Computed values

tetragonal Fe2GePY [I4mm, no. 107] (uniaxial strain ε = +1.2% along [110]) was studied in v2-sregTM, where its near-Fermi-level density of states (DOS, window half-width ≈ 0.2 eV) equals 0.530 states/eV per atom. orthorhombic HfSi4Ti2W [Pmm2, no. 25] (under 9 GPa) was studied in vdW-DF3-opt2, where its near-Fermi-level density of states (DOS, window half-width ≈ 0.2 eV) equals 0.452 states/eV per atom. W2Mo5Co [Pmmm] was studied in HISS, where its near-Fermi-level density of states (DOS, window half-width ≈ 0.2 eV) equals 0.360 states/eV per atom, its spin polarisation near the Fermi level equals 29.63 % and its max. atomic spin moment m_s equals 2.036 μ_B. Mo2CoNi2Si4 [P3m1] was studied in r2SCAN+SOC, where its near-Fermi-level density of states (DOS, window half-width ≈ 0.2 eV) equals 0.433 states/eV per atom.